{"compound": "Mn2OBr2", "space_group": "I4/mmm", "method": "r²SCAN+U", "largest atomic moment [μB]": 4.08, "magnetisation [T]": 0.00, "lead of parallel spins over the best other order [meV per magnetic atom]": -102.7}
{"compound": "Pd3CaP", "space_group": "#41", "method": "r²SCAN+rVV10", "net moment [μB/atom]": 0.00}